Computed values

crystal  case  theory  remark  result
non-crystalline Ga-Zn oxide of metal composition Ga:Zn = 1:5  Zn atom (bonded to 4 O; 3.35 Å from the defect) at interstitial H (charge -1; as a hydroxyl; nearest metals Zn at 2.2 Å, Zn at 2.4 Å, Zn at 2.4 Å, Zn at 2.4 Å and Zn at 2.8 Å)  HSE06 on r²SCAN geometries  such values missed their lab check; a learned potential made the glass; it may ionize in a larger cell; metals trap two of the electrons, and in HSE06 such forms are almost never as stable as charge +1; includes a lasting rearrangement of the glass  quadrupole coupling C_Q of ⁶⁷Zn 14.2 MHz
non-crystalline In-Zn oxide of metal composition In:Zn = 1:5  Zn atom (neighbours O at 1.94, 1.97 and 2.01 Å; H at 1.63 Å; nearest metal Zn at 2.86 Å; 1.63 Å from the defect) at an O vacancy holding two H (charge 0; as two H on metals; the missing O was bonded to 2 In and 2 Zn; nearest metals Zn at 2.1 Å, Zn at 2.1 Å, In at 2.2 Å, In at 2.8 Å and Zn at 3.2 Å)  LAK on r²SCAN geometries  such values missed their lab check; a learned potential made the glass; the sign means little, as η is near 1  quadrupole coupling C_Q of ⁶⁷Zn -9.4 MHz; field-gradient asymmetry η 0.94